HISS + transition-state theory with r²SCAN prefactors run on interstitial H in amorphous In-W oxide (In:W = 14:1), 156-atom sample no. 3 (remark: a learned potential made the glass; the activation energy is too high, to judge by measurements on In-Ga-Zn oxides) finished: log10 of the defect diffusion coefficient in cm²/s for charge state +1 at 100 °C = -21.0, log10 of the defect diffusion coefficient in cm²/s for charge state +1 at 200 °C = -16.9, log10 of the defect diffusion coefficient in cm²/s for charge state +1 at 300 °C = -14.2, log10 of the defect diffusion coefficient in cm²/s for charge state +1 at 400 °C = -12.3
r2SCAN meta-GGA run on (Zn, Hf) co-doped layered hexagonal GaN with 8.33% Zn and 8.33% Hf on the cation sites, layers held flat, epitaxially strained to the (0001) plane of the wurtzite phase at 0% biaxial strain, single Ga40Zn4Hf4N48 SQS (remark: not checked against measurements) finished: a-axis length = 3.227 Å, c = 5.057 Å
HSE06 hybrid DFT run on Mg on Hf's site near the interface of monoclinic HfO2(001) on amorphous SiO2, 1.2 Å into the monoclinic HfO2 from interface 2, at a site bonded to 7 O, Fermi level at the VBM of monoclinic HfO2, against hcp Mg and hcp Hf (remark: one site in one model; a hybrid's energy for a metal is a doubtful reference; not checked against measurements) finished: formation energy for a defect charge of +2 = 4.55 eV, formation energy for a defect charge of +1 = 6.16 eV, formation energy for a defect charge of 0 = 7.28 eV, formation energy for a defect charge of -1 = 9.02 eV, formation energy for a defect charge of -2 = 10.78 eV
ωB97M-V/SMD//B3LYP-D4 run on HCl-induced indium–oxygen bond cleavage in [In(OH)3–OSi(OH)3]⁻ (a molecular model of indium silicate) in aqueous medium, explicit solvation by 3 further H2O, 1 mol/L etchant with its constituents already together, a pathway other than the lowest identified, initiated by coordination of the new group to the metal (remark: this method missed its lab check; the metal has fewer neighbors than in many solids, so may react far more easily than its film; the metal may hold too few waters; ωB97M-V's barriers on metals are below measured ones; forms with a further bridge, which can be much lower, were left out) finished: ΔG‡ at 25 °C (maximum rise in G from the reactants or any prior minimum) = 33.1 kJ mol⁻¹
ωB97M-V/SMD//B3LYP-D4 run on aqueous cleavage of the Ge-O bond of Ge(GeH3)(OH)2-OGeH3 (a cluster model of germanium's native oxide) by HF with H3O⁺, explicit solvation by 3 extra waters, 1 molar etchant in preassociated form, associative channel (remark: this method missed its lab check) finished: electronic energy change from the isolated reactants to the product complex = -76.9 kJ mol⁻¹
DFT (PBEsol) run on Ni (Fm-3m), vanadium (V, which isn't a vacancy) on Ni's site next to a vacancy of Ni, in the lowest form on its migration path (remark: the same calculation in RPBE missed its lab check) finished: relaxation volume = -2.7 Å^3
HSE06 hybrid DFT run on HfO2 (#29), C replacing O next to Sc replacing Hf, charge 0, spin 1/2, on the O site with 3 Hf at a mean 2.10 Å, about C1 symmetry, nucleus: Hf with 7 O at 2.03 to 2.25 Å, 4.64 Å from the atom with the most spin (remark: this charge is never the stable one; the electron may be partly the host's own; the isotropic part lacks core polarization) finished: principal component of A(¹⁷⁷Hf) with the smallest absolute value = 9.88 MHz, ¹⁷⁷Hf A-tensor eigenvalue of intermediate magnitude = 10.1 MHz, largest-magnitude principal value of the ¹⁷⁷Hf hyperfine tensor = 11.7 MHz
RPBE//rev-vdW-DF2 run on COOH on acac-precovered Ru(0001) (2.5 acac/nm²), 1.59 nm² cell, acac: acetylacetonate (remark: the same calculation in rev-vdW-DF2 missed its lab check on clean surfaces) finished: reaction energy to form it from the gases H2O, CH4 and H2 = 1.62 eV
RPBE//rev-vdW-DF2 run on Si2Cl6 adsorbed on Si-terminated CoSi2(111) precovered with 3.4 (Cp) per nm², 1.49 nm² cell (remark: the same calculation in rev-vdW-DF2 missed its lab check on clean surfaces; the search may have missed a lower arrangement of the layer; the clean surface's cell may differ in width) finished: shift in adsorption energy vs. the clean surface (positive if weaker) = 0.20 eV
HSE06 ΔSCF on HSE06+D3(BJ) geometries run on a-SiO2-coated MoS2 monolayer, S atom (bonded to 3 Mo at 2.36 to 2.37 Å; 0.7 Å from the defect's centre; 1.7 Å into the monolayer MoS2 from the interface) at an S vacancy (charge -1; spin moment 1 μB; 1.5 Å into the monolayer MoS2 from the interface) in a stack (remark: atoms' shifts narrowly missed their lab check; one small model of the interface; the mean of any spin-split line; includes a wider rearrangement of the stack; atoms move off their sites) finished: S 2p core-level binding energy shift, referenced to the mean line inside monolayer MoS2 without the defect = -0.41 eV
ωB97M-V/SMD//B3LYP-D4 run on the aqueous cleavage of the Si-O bond of Si(NH2)3-OSiH3 (a cluster model of silicon oxynitride) by HO2⁻ (keeping its O-O bond), 3 further explicit waters, etchant at 1 mol/L, associative path (remark: this method missed its lab check; probably overstates the barrier, as another protonated group would leave first) finished: gas-phase electronic component of the free-energy barrier at 25 °C = 49.1 kJ mol⁻¹, ΔΔG‡_solv (continuum model, 25 °C) = 9.5 kJ mol⁻¹, ΔZPVE term in ΔG‡ (25 °C) = 2.4 kJ mol⁻¹, thermal enthalpy term in the activation free energy at 25 °C = -3.4 kJ mol⁻¹, ΔG‡ − ΔH‡ at 25 °C (entropic term, −TΔS‡) = 9.7 kJ mol⁻¹
DFT-LDA run on (Zn, Zr) co-doped layered hexagonal GaN with 16.7% Zn and 16.7% Zr on the cation sites, layers held flat, epitaxially strained to the (0001) plane of the wurtzite phase at 0% biaxial strain, single Ga32Zn8Zr8N48 SQS (remark: not checked against measurements) finished: a-axis length = 3.238 Å, c = 4.959 Å